{"compound": "cubic ScMg4Sr", "space_group": "F-43m, #216", "system": "+2.4% uniaxial strain along [110], other dimensions held", "method": "PET-OMat-S (machine-learned potential)", "frequency of the lowest Γ-point optical mode (negative values denote imaginary frequencies) [1/cm]": 102.5}
{"compound": "monoclinic Al2PdCuTi2", "space_group": "C2/m, #12", "method": "r²SCAN", "frequency of the lowest Γ-point optical mode (negative values denote imaginary frequencies) [1/cm]": 94.34}